Computed values

compound  space group  case  method  remark  result
near-interfacial H_i defect in the a-Al2O3/single-layer WSe2 heterostructure  -  depth 0.4 Å in 1L-WSe2 (from interface 2), 1 O neighbours at q = +1, 1 Al neighbours at q = -1  HSE06+D3(BJ)  one site in one model; includes a wider rearrangement of the stack; not converged with the cell's size; its depth differs with its charge; this method missed its lab check; includes rebonding  mass-weighted displacement ΔQ between the charge states (+1/-1) 8.4 amu^½ Å
A-La2O3  -  Bi_La center, total spin moment of 0 μB in the 0 charge state and 1 μB in the -1 charge state, with a metastable structure in the 0 charge state  hybrid DFT (HSE06)  one charge is never the lowest (negative U)  mass-weighted displacement ΔQ between the charge states (0/-1) 5.10 amu^½ Å; largest displacement of an atom between the charge states (0/-1) 0.30 Å
rutile SnO2  P42/mnm  Zn on Sn's site, net spin 3 μB at charge +1 and 2 μB at charge 0  DD-r2SCAN  the same atoms are lower as another defect  mass-weighted displacement ΔQ between the charge states (+1/0) 3.37 amu^½ Å; largest displacement of an atom between the charge states (+1/0) 0.26 Å
zinc-blende GaAs  F-43m  Si on As's site next to a vacancy of As, net spin 1 μB at charge +1 and 0 μB at charge 0  DFT (r2SCAN)  one charge is never the lowest (negative U); one charge would lose its carrier to a band  mass-weighted displacement ΔQ between the charge states (+1/0) 9.01 amu^½ Å; largest displacement of an atom between the charge states (+1/0) 0.80 Å
β-Ga2O3  C2/m  N on O's site next to interstitial H, on the O site with 3 Ga neighbours at a mean 1.87 Å, net spin 1 μB at charge +1 and 0 μB at charge 0, in a metastable form at charge +1  HISS  one charge is never the lowest (negative U)  mass-weighted displacement ΔQ between the charge states (+1/0) 3.65 amu^½ Å; largest displacement of an atom between the charge states (+1/0) 0.26 Å
cubic BN  F-43m  B_N center, μ_tot(q = 0) = 2 μB, μ_tot(q = -1) = 1 μB  DFT (r2SCAN)  the spin is unsure  mass-weighted displacement ΔQ between the charge states (0/-1) 0.64 amu^½ Å; largest displacement of an atom between the charge states (0/-1) 0.10 Å
HfZrO4  Pc  S_O center, O site, CN = 2 Hf + 1 Zr, ⟨d⟩ = 2.11 Å, M = 1 μB (q = +1) and 0 μB (q = 0)  HISS  one charge is never the lowest (negative U)  mass-weighted displacement ΔQ between the charge states (+1/0) 2.71 amu^½ Å; largest displacement of an atom between the charge states (+1/0) 0.26 Å
4H-SiC  P63mc  V_C-H_i associate, at the h site of C, total magnetic moment 0 μ_B for q = +3 and 1 μ_B for q = +2, metastable configuration for q = +3  HISS  one charge is never the lowest (negative U)  mass-weighted displacement ΔQ between the charge states (+3/+2) 1.56 amu^½ Å; largest displacement of an atom between the charge states (+3/+2) 0.77 Å